Computed values

## Sc2Mo4Ga3C3 [C2/c]
DFT-r2SCAN results
nearest neighbours (Mo–C): 2.07 Å
nearest neighbours (Sc–C): 2.31 Å
nearest neighbours (Ga–Ga): 2.72 Å

## C$_{17}$H$_{13}$IN$_{2}$O$_{2}$Pd [No. 2]
r2SCAN+rVV10 results
nearest neighbours (Pd–I): 2.60 Å

## Na$_{6}$H$_{5}$Cl [No. 12]
DFT-r2SCAN results
nearest neighbours (Na–H): 2.31 Å
nearest neighbours (Na–Cl): 2.66 Å

## Zr2Ir3Pt3 [Pmmm]
DFT-r2SCAN results
nearest neighbours (Zr–Ir): 2.78 Å
nearest neighbours (Ir–Pt): 2.79 Å
nearest neighbours (Pt–Pt): 2.81 Å